DFT results

With r2SCAN+rVV10, we obtain for wurtzite GaN with In on 33.3% of the cation sites (stress-free, one quasi-random Ga32In16N48 cell) an effective coordination number of Ga of 4.0, a mean bond length of Ga of 1.960 Å, an effective coordination number of In of 4.0, a mean bond length of In of 2.130 Å, an effective coordination number of N of 3.8 and a mean bond length of N of 1.999 Å.
With rev-vdW-DF2//r2SCAN+rVV10, we obtain for the reaction SiMe2Cl2 → SiC2H6Cl* + Cl* (SiMe2Cl2 = dichlorodimethylsilane) on a-Si$_{3}$N$_{4}$ with an areal density of 4.3 per nm² for NH$_{2}$ and 4.3 per nm² for NH (simulation cell cross-section 1.16 nm²) (remark: r2SCAN+rVV10 missed its lab check on barriers; its edge-sharing tetrahedra may be unusually reactive; one patch of a glass that a learned potential made; the slab has a lower form) an activation barrier (from the adsorbed state) of 0.76 eV and a transition-state energy (relative to the separated reactants) of 0.24 eV.
With rev-vdW-DF2, we obtain for an adlayer of RuCp on Ru(10-15) (cell cross-section 1.35 nm^2) (remark: not checked against measurements) a mean formation energy per adsorbate (0.7 per nm², against Ru(s), CH4(g) and H2(g)) of 3.85 eV, a mean formation energy per adsorbate (1.5 per nm², against Ru(s), CH4(g) and H2(g)) of 3.98 eV, a mean formation energy per adsorbate (2.2 per nm², against Ru(s), CH4(g) and H2(g)) of 4.04 eV, a mean formation energy per adsorbate (3.0 per nm², against Ru(s), CH4(g) and H2(g)) of 4.12 eV and a mean formation energy per adsorbate (4.4 per nm², against Ru(s), CH4(g) and H2(g)) of 5.15 eV.
Calculations on the gas-phase dissociative ionization e⁻ + FeCl(CO)3 → FeCl(CO)2 + CO⁺ + 2 e⁻ with ωB97M-V//ωB97X-D3(BJ) (remark: not checked against measurements; a ground state's spin is unsure) yield a thermochemical threshold energy at 0 K of 14.72 eV.
With HSE06 on r2SCAN geometries, we obtain for an O atom (bonded to 1 In, 1 Ga and 2 Zn; 2.74 Å from the defect) at an O vacancy holding one H (charge +1; as H on metal; the missing O was bonded to 2 Ga and 2 Zn; nearest metals Zn at 1.7 Å, Ga at 1.7 Å, Ga at 2.3 Å, Zn at 2.6 Å and Zn at 3.6 Å) in amorphous InGaZnO4 (remark: such values missed their lab check; a learned potential made the glass; the sign means little, as η is near 1) a quadrupole coupling C_Q of ¹⁷O of -2.48 MHz.
Calculations on wurtzite GaN with Sc on 33.3% of the cation sites, with the dopants filling whole columns along c (stress-free, Ga32Sc16N48 cell) with r2SCAN+rVV10 (remark: this method missed its lab check) yield an optical permittivity perpendicular to c of 5.78 and an optical permittivity along c of 5.84.
With r2SCAN+rVV10//rev-vdW-DF2, we obtain for Co(C$_{2}$H$_{5}$)Cl(a) → CoCl(a) + C$_{2}$H$_{5}$(a) on the cobalt (0001) surface (remark: the same calculation in rev-vdW-DF2 missed its lab check) an activation barrier from the adsorbed reactant of 0.46 eV.
With PBEsol on r2SCAN geometries, we obtain for vacancy-assisted Mo migration in ZrB$_{2}$ (P6/mmm, no. 191) (Zr sublattice, paired with V_Zr, rich limits at the elemental references or the onset of spontaneous vacancy formation, other compounds not considered) (remark: the same calculation in r2SCAN missed its lab check; may not be converged with the cell's size; diffusion in real samples may be far faster) an activation energy of diffusion with equilibrium vacancies (Zr-rich) of 11.79 eV and an activation energy of diffusion with equilibrium vacancies (B-rich) of 8.55 eV.